First-principles data

MgZnGeO4 in Imma, #74
functional: SevenNet-l3i5 (machine-learned potential)
incompressibility: 161 GPa

ordered Hf0.5Zr0.5N in P-6m2, #187
functional: PET-OMat-S (machine-learned potential)
incompressibility: 237 GPa

NbWSSe3 in P3m1
functional: optB88-vdW
incompressibility: 48 GPa

ordered AuBr0.5Cl0.5 in I-4m2, #119
functional: PET-MAD-S 1.6+D3(BJ) (machine-learned potential)
incompressibility: 20 GPa